First-principles data

We ran CCSD(T)//ωB97X-D3(BJ) on the gas-phase reaction HN(CH3)2 + cyclo[NHSiH2NHSiH2] → CH3N(CH3)SiH2NHSiH2NH2 (second reactant: a molecular model of a silazane ring of two Si; surface modeled: silicon nitride) (remark: not checked against measurements; a structure keeps a stray imaginary mode) and found that its Δ‡H at 298 K (singlet PES, referenced to separated reactants) is 31.9 kJ/mol.
We ran DFT-r2SCAN on an O atom (bonded to 2 In and 1 Ga at 1.82 to 2.17 Å) in reduced-density amorphous InGaZnO4 (ρ = 5.24 g cm⁻³) (quenched sample no. 2, free of defects) (remark: such values missed their lab check; a learned potential made the glass) and found that its ¹⁷O QCC (C_Q) is 5.32 MHz and its EFG tensor asymmetry is 0.20.
We ran r2SCAN+rVV10//rev-vdW-DF2 on Al(N(CH3)2)(C2H5)2(ads) on Al3Ti(110) with outermost Al layer (remark: the same calculation in rev-vdW-DF2 missed its lab check on binding energies; some starts fell apart, so it may be short-lived) and found that its harmonic-oscillator adsorption free energy at 10 Pa, 200 °C is -0.47 eV, its harmonic-oscillator adsorption free energy at 10 Pa, 300 °C is -0.16 eV and its harmonic-oscillator adsorption free energy at 10 Pa, 400 °C is 0.14 eV.
We ran rev-vdW-DF2 on SiCl2* on Si-terminated IrSi(011) (setting with b < a < c) (remark: some starts fell apart, so it may be short-lived) and found that its change in zero-point energy upon adsorption is 0.05 eV, its Bader net charge Q_ads is 0.57 e, its ΔΦ (after minus before adsorption) at one adsorbate per 1.57 nm² is 0.15 eV and its harmonic ν_max of the adsorbate is 532 cm-1.
We ran r2SCAN ΔSCF on HSE06 geometries on a Si atom (bonded to 1 H at 1.69 Å and 4 Si at 2.34 to 2.49 Å; bonded to the added H; 7.8 Å into the Si from the interface) at interstitial H (charge -1; 8.9 Å into the Si from the interface) in a stack of Si(001) with an overlayer of SiO2 (model 3) (remark: atoms' shifts narrowly missed their lab check; one small model of the interface; the frozen core made Si's shifts 12% too large in test molecules) and found that its change in the same atom's Si 2p binding energy on introducing the defect is -0.44 eV.
When a freestanding 1.24 nm (010) film of titanium disilicide (TiSi2) (space group No. 70) (a < b < c setting, 18 atomic planes, Si-terminated top and bottom, as-cut spacing of 0.72 Å to the next Ti plane) is calculated with DFT-r2SCAN, the electronic density of states at the Fermi energy, N(EF) is 0.427 states/(eV atom).
When gaseous CoFCl2 (name: dichlorofluorocobalt) is calculated with r2SCAN-D4//ωB97X-D3(BJ) (remark: not checked against measurements), the ionisation energy (vertical) is 11.09 eV, the adiabatic ionization energy (rearranged cation) is 11.64 eV, the EA_vert is 3.33 eV and the AEA is 3.59 eV.
When 3C-SiC (F-43m) with Bi on 1.56% of the Si sites (7.6×10²⁰ cm⁻³) (periodic array of neutral dopants, at the undoped r2SCAN lattice, no spin-orbit coupling) is calculated with HSE06 on r2SCAN geometries (remark: not checked against measurements), the VBM energy of the doped crystal relative to the pristine VBM, after alignment at the host cores is -0.031 eV, the band-unfolding weight of the VBM state is 98 %, the Bi character of the VBM is 0.7 %, the host-core-aligned shift of the conduction band minimum (CBM) with doping is -0.051 eV, the band-unfolding weight of the CBM state is 98 % and the Bi contribution to the conduction band minimum is 2.8 %.
When an isolated pair of neutral Tc and Sb atoms (lowest electronic state found, head-on collision, by centre-of-mass energy) is calculated with scalar-relativistic MP2 (remark: not checked against measurements; less sure, as one determinant describes the pair poorly), the r_min at 30 eV is 1.501 Å.
We ran HSE06+D3(BJ)//r2SCAN+rVV10 on W/H/Ge(100)-(2×1) (single W adatom, one H per dimer atom) (reacted surface configurations included) (remark: the same calculation in r2SCAN+rVV10 missed its lab check; it reacts with the surface, and a lower structure may well be missing) and found that its E_bind vs. free atom (> 0 if bound) is 4.12 eV.
We ran one-shot HSE06 on r2SCAN+rVV10 orbitals and geometries on a free-standing (11-20) film of 6 cation layers cut from α (corundum, R-3c) Al2O3 (indexed on a 4.8 × 4.8 × 13.0 Å cell, with 2 H2O taken up on each face per 36 Å² cell) (remark: this method missed its lab check; sensitive to the arrangement of H; the k-mesh can miss a band edge) and found that its IE from the bulk valence band edge (two-face mean) is 7.30 eV.
We ran transition-state theory on optB88-vdW//r2SCAN+rVV10 on (benzene)(1,3-cyclohexadiene)ruthenium adsorbed on a full inhibitor layer of butanethiol (bound by BuSH → C4H9S* + ½ H2; 5.6 per nm²), less one molecule per cell, on bare TiN(100) (1.78 nm² cell, gas at 10 Pa) (remark: not checked against measurements; the reference layer relaxed to a lower form; with estimated vibrations) and found that its log10 of the equilibrium fractional coverage of the molecular (non-dissociated) precursor state at 250 °C, ignoring its reactions is -7.1.
We ran DFT-r2SCAN on nickel monosilicide (NiSi) (space group No. 62) (MnP-type phase, lattice parameters b < a < c, shear deformation in the (100)[010] system with relaxation of the other stresses) (remark: not well converged with the k-mesh, so an early peak may not be real) and found that its τ_true at shear strain γ = 1.4% is 1.96 GPa, its τ_true at shear strain γ = 3.5% is 4.85 GPa, its τ_true at shear strain γ = 7% is 9.38 GPa, its τ_true at shear strain γ = 10.5% is 13.2 GPa, its τ_true at shear strain γ = 10.9% is 13.6 GPa and its τ_true at shear strain γ = 11.4% is 13.2 GPa.
We ran DFT-r2SCAN on the polar Pca2₁ phase of HfO2 with 3.12 cat.% Ba and compensating vacancies on 1.56% of O sites ((001) thin film under -1% biaxial strain, one quasirandom Hf31BaO63 supercell) (remark: not checked against measurements) and found that its tr(ε^S)/3 (static, relative) is 21.0, its low-frequency dielectric constant along the growth direction at constant strain is 22.3, its average ion-clamped dielectric constant ε∞ is 4.70, its ε11^S (static, a = long axis) is 19.0, its strain-clamped static dielectric constant εbb is 21.8 and its εc at fixed strain (static, polar axis) is 22.3.
We ran HSE06-D3(BJ)//r2SCAN+rVV10 on the reaction O-SiMe3* + O → O-SiMe2(CH2)* + OH (hydrogen abstraction by a radical; following O-H* + SiMe3(NMe2) → O-SiMe3* + HNMe2; the grafted Si is bonded to one O of the surface) on α-cristobalite SiO2(101) with 4.9 single silanols per nm² (1.63 nm² cell) (remark: not checked against measurements) and found that its ΔE_ads before reaction (negative if bound) is -0.01 eV, its reaction energy from separated reactants to separated products is -0.02 eV, its ΔE_rxn from the separated reactants to the separated products, at the most favourable site found is -0.07 eV, its energy of the adsorbed products relative to the separated reactants, before desorption is -0.16 eV and its desorption energy of the gaseous product is 0.14 eV.
When polar orthorhombic (Pca21) Hf0.5Zr0.5O2 with Si on 3.12% of the cation sites and uncompensated vacancies on 1.56% of the O sites (stress-free, one quasi-random Zr16Hf15SiO63 cell, single domain, axis 1 the long one and 3 along the polarization as counted from fluorite) is calculated with DFT (LDA) (remark: not checked against measurements), the stiffness matrix element C11 is 376 GPa, the stiffness matrix element C22 is 371 GPa, the stiffness matrix element C33 is 368 GPa, the stiffness matrix element C23 is 124 GPa, the stiffness matrix element C13 is 116 GPa and the stiffness matrix element C12 is 143 GPa.